Q: What does ωB97M-V without VV10//ωB97X-D3(BJ) give for gaseous AlCl2(iPr-amd) (name: dichloro(N,N'-diisopropylacetamidinato)aluminium) (remark: not checked against measurements)?
A: The mean static electronic polarisability is 24.1 Å^3.

Task: estimate the ωB97M-V without VV10//ωB97X-D3(BJ) result for gaseous Si(GeH3)(NMe2)3 (name: tris(dimethylamino)(germyl)silane) (remark: not checked against measurements).
Answer: mean static electronic polarisability 24.0 Å^3